anatase-type SnO2 (I41/amd) | DFT-PBEsol | relative energy vs. the Pbcn polymorph 59.14 meV per atom
anatase TiO₂ (I4₁/amd) | rSCAN (remark: doubtful: it includes the strain energy of another functional's geometry) | relative energy vs. the Pbcn polymorph -7.83 meV per atom
cubic CSe₂ (Pa3̄) | MS0 (remark: doubtful: it includes the strain energy of another functional's geometry) | relative energy vs. the Pbcn polymorph -6.96 meV per atom